- 4H-SiC:Sn (P63mc, 1.56% of C sites, [Sn] = 7.6×10²⁰ cm⁻³), periodic supercell, dopant charge state q = 0, h site next to 4 Si, undoped r2SCAN cell parameters, site point group 3m, SOC not included: LAK on r2SCAN geometries (remark: not checked against measurements; another form is close in energy, and other methods may prefer it) E(lowest split CBM level, doped) − E_CBM(undoped) -0.249 eV, spectral weight carried by the lowest level arising from the conduction-band-edge splitting 27 %, doping-induced energy shift of the second level from the bottom of the split CB edge manifold 0.026 eV, Bloch spectral weight of the next-to-lowest level of the split CB edge 69 %
- 4H polytype of SiC (P6₃mc) with bismuth substituted for 2.08% of its carbon atoms (1.0×10²¹ dopants per cm³), periodic supercell, dopant charge state q = 0, h site next to 4 Si, undoped r2SCAN cell parameters, site point group 3m, SOC not included: LAK on r2SCAN geometries (remark: not checked against measurements; another form is close in energy, and other methods may prefer it; its carriers are neither clearly free nor bound; the conduction band edge is ill-defined) E(lowest split CBM level, doped) − E_CBM(undoped) -0.716 eV, spectral weight carried by the lowest level arising from the conduction-band-edge splitting 18 %, doping-induced energy shift of the second level from the bottom of the split CB edge manifold -0.199 eV, Bloch spectral weight of the next-to-lowest level of the split CB edge 12 %, doping-induced shift of the third-lowest sublevel of the split conduction band edge 0.032 eV, spectral weight of the third-lowest level into which the conduction band edge splits 62 %
- bulk SnO2 (P42/mnm) in which Nb substitutes for 6.25 mol% of the Sn (dopant density 1.7×10²¹ cm⁻³), neutral dopants in a periodic supercell, undoped r2SCAN lattice parameters, without SOC: TASK on r2SCAN geometries (remark: not checked against measurements; dopant states pin the Fermi level, so the carrier count is an estimate) doping-induced shift of the lowest majority-spin CBM sublevel 0.191 eV, share of spectral weight held by the lowest level resulting from the splitting of the majority-spin CBM 80 %, shift of the second-lowest majority-spin component of the split CBM relative to the undoped CBM 0.400 eV, spectral weight of the second-lowest level into which the conduction band edge splits (majority spin) 12 %
- phosphorus-doped germanium (Fd-3m) with a substitutional dopant concentration of 6.8×10²⁰ cm⁻³ (1.56 at.%), neutral dopants in a periodic supercell, undoped r2SCAN lattice parameters, without SOC, CBM taken at L: TASK on r2SCAN geometries (remark: not checked against measurements) E(lowest split CBM level, doped) − E_CBM(undoped) -0.347 eV, spectral weight carried by the lowest level arising from the conduction-band-edge splitting 12 %, doping-induced energy shift of the second level from the bottom of the split CB edge manifold -0.071 eV, Bloch spectral weight of the next-to-lowest level of the split CB edge 84 %
- F-43m GaAs containing 6.9×10²⁰ cm⁻³ of N_As defects (3.12% of As sites), neutral dopants in a periodic supercell, undoped r2SCAN lattice parameters, without SOC: TASK on r2SCAN geometries (remark: not checked against measurements) E(lowest split CBM level, doped) − E_CBM(undoped) -0.666 eV, spectral weight carried by the lowest level arising from the conduction-band-edge splitting 52 %, doping-induced energy shift of the second level from the bottom of the split CB edge manifold 0.240 eV, Bloch spectral weight of the next-to-lowest level of the split CB edge 38 %
- 2H polytype of WSe2 (P63/mmc) with tantalum replacing 12.5% of the tungsten (2.0×10²¹ dopant atoms per cm³), bulk layered host at its undoped r2SCAN+rVV10 lattice constants, regularly spaced neutral dopants, without spin-orbit effects: LAK on r2SCAN+rVV10 geometries (remark: not checked against measurements) shift due to doping of the lowest-lying minority-spin state of the split conduction band minimum (CBM) 0.090 eV, share of the minority-spin CBM spectral weight carried by the lowest split level 78 %, ΔE_CBM (doped − undoped, 2nd-lowest sublevel, minority spin) 0.200 eV, CBM spectral weight in the second lowest of its split levels (minority spin) 15 %
- F-43m InP containing 7.3×10²⁰ cm⁻³ of Sn_In defects (3.7% of In sites), periodic doping, neutral charge state, lattice vectors held at pristine r2SCAN+rVV10 values, SOC off: LAK on r2SCAN geometries (remark: not checked against measurements; its carriers are neither clearly free nor bound; the conduction band edge is ill-defined) E(lowest split CBM level, doped) − E_CBM(undoped) -0.188 eV, spectral weight carried by the lowest level arising from the conduction-band-edge splitting 76 %, doping-induced energy shift of the second level from the bottom of the split CB edge manifold 0.307 eV, Bloch spectral weight of the next-to-lowest level of the split CB edge 23 %
- 4H polytype of SiC (P6₃mc) with arsenic substituted for 6.25% of its carbon atoms (3.0×10²¹ dopants per cm³), periodic supercell, dopant charge state q = 0, h site next to 4 Si, undoped r2SCAN cell parameters, site point group 3m, SOC not included: LAK on r2SCAN geometries (remark: not checked against measurements; another form is close in energy, and other methods may prefer it; its carriers are neither clearly free nor bound; the conduction band edge is ill-defined) E(lowest split CBM level, doped) − E_CBM(undoped) -1.777 eV, spectral weight carried by the lowest level arising from the conduction-band-edge splitting 14 %, doping-induced energy shift of the second level from the bottom of the split CB edge manifold -0.261 eV, Bloch spectral weight of the next-to-lowest level of the split CB edge 15 %, doping-induced shift of the third-lowest sublevel of the split conduction band edge 0.015 eV, spectral weight of the third-lowest level into which the conduction band edge splits 44 %
- InP (space group F-43m) doped with Te to 1.2×10²¹ cm⁻³ (6.25% substitution of P), periodic doping, neutral charge state, lattice vectors held at pristine r2SCAN+rVV10 values, SOC off: LAK on r2SCAN geometries (remark: not checked against measurements) E(lowest split CBM level, doped) − E_CBM(undoped) -0.050 eV, spectral weight carried by the lowest level arising from the conduction-band-edge splitting 92 %, doping-induced energy shift of the second level from the bottom of the split CB edge manifold 0.478 eV, Bloch spectral weight of the next-to-lowest level of the split CB edge 7 %
- 2H polytype of WS2 (P63/mmc) with vanadium replacing 12.5% of the tungsten (2.3×10²¹ dopant atoms per cm³), bulk layered host at its undoped r2SCAN+rVV10 lattice constants, regularly spaced neutral dopants, without spin-orbit effects: HSE06 on r2SCAN+rVV10 geometries (remark: not checked against measurements) shift due to doping of the lowest-lying minority-spin state of the split conduction band minimum (CBM) 0.136 eV, share of the minority-spin CBM spectral weight carried by the lowest split level 69 %, ΔE_CBM (doped − undoped, 2nd-lowest sublevel, minority spin) 0.238 eV, CBM spectral weight in the second lowest of its split levels (minority spin) 24 %
- 4H-SiC:B (P63mc, 1.56% of C sites, [B] = 7.6×10²⁰ cm⁻³), neutral dopant in a periodic supercell, quasi-cubic site with 4 Si neighbors, undoped r2SCAN lattice parameters, 3m site symmetry, without SOC: r²SCAN (remark: not checked against measurements; another form is close in energy, and other methods may prefer it; its carriers are neither clearly free nor bound) shift due to doping of the lowest-lying minority-spin state of the split conduction band minimum (CBM) 0.021 eV, share of the minority-spin CBM spectral weight carried by the lowest split level 64 %, ΔE_CBM (doped − undoped, 2nd-lowest sublevel, minority spin) 0.089 eV, CBM spectral weight in the second lowest of its split levels (minority spin) 30 %
- SiC (polytype 3C, space group F-43m, dopant Bi, C-site dopant occupancy 6.25%, concentration 3.0×10²¹ cm⁻³), neutral dopants in a periodic supercell, undoped r2SCAN lattice parameters, without SOC: r²SCAN (remark: not checked against measurements) E(lowest split CBM level, doped) − E_CBM(undoped) -1.286 eV, spectral weight carried by the lowest level arising from the conduction-band-edge splitting 30 %, doping-induced energy shift of the second level from the bottom of the split CB edge manifold 0.229 eV, Bloch spectral weight of the next-to-lowest level of the split CB edge 63 %